Computed values

Compound, Case, Method, Calculated thin-slab Eg including surface states prior to reaction [eV], top of the slab's occupied states referenced to vacuum before the step [eV], pre-reaction slab LUMO (vs. vacuum) [eV], Calculated gap between the highest occupied and lowest unoccupied levels of the thin slab at the transition state (surface states included) [eV], Calculated electronic gap of the thin slab model with its surface states following the reaction and release of any volatile product [eV], Energy of the slab's highest occupied state with respect to vacuum after reaction and desorption of any gaseous byproduct [eV]
α-cristobalite SiO₂(101) surface with 4.9 single silanol groups/nm², "reaction O-Ti(OtBu)3* + H2O → O-Ti(OH)(OtBu)2* + tBuOH (co-reactant's ligand exchange; following O-H* + Ti(OtBu)4 → O-Ti(OtBu)3* + tBuOH; the grafted Ti is bonded to one O of the surface), cell area 1.63 nm²", HSE06-D3(BJ)//r2SCAN+rVV10, 5.80, -7.38, -1.58, 5.26, 5.85, -7.65